Computed values

We ran DFT-PBEsol on a (111)-oriented rock-salt MgO/BeO superlattice (alternating layers 3 and 1 cation planes thick, mechanically free) (remark: not checked against measurements; the rock-salt cell is probably only metastable) and found that its E − [0.75 E(rs-MgO) + 0.25 E(wz-BeO)] is 253.3 meV per formula unit. We ran HSE06 on r²SCAN+rVV10 geometries on rs-MgO (16-f.u. supercell, 4 Mg replaced with Be) (most stable arrangement identified, cell fully relaxed at 0 GPa) (remark: not checked against measurements) and found that its E − [0.75 E(rs-MgO) + 0.25 E(wz-BeO)] is 239.7 meV per formula unit. We ran DFT (LDA) on a (001) superlattice of rock-salt MgO and BeO (3 and 1 cation planes in turn, stress-free) (remark: not checked against measurements) and found that its E − [0.75 E(rs-MgO) + 0.25 E(wz-BeO)] is 299.6 meV per formula unit.